## NbAl₃ (niobium trialuminide) (I4/mmm), Re impurity, rich limits set by the pure elements or spontaneous vacancies, ignoring other compounds
PBEsol on r2SCAN geometries results
remark: the same calculation in r2SCAN missed its lab check; this route is in doubt
equilibrium activation energy for diffusion by the Al vacancy mechanism, relative to its most stable site (Nb-rich limit): 2.74 eV
equilibrium activation energy Q for diffusion via Al vacancies in the Al-rich limit, measured from its lowest-energy site: 5.57 eV

## PtAl₂ (platinum dialuminide) (Fm3̄m), Ta impurity, rich limits set by the pure elements or spontaneous vacancies, ignoring other compounds
RPBE on r2SCAN geometries results
remark: the same calculation in r2SCAN missed its lab check
equilibrium activation energy for diffusion by the Al vacancy mechanism, relative to its most stable site (Pt-rich limit): 2.01 eV
equilibrium activation energy Q for diffusion via Al vacancies in the Al-rich limit, measured from its lowest-energy site: 3.33 eV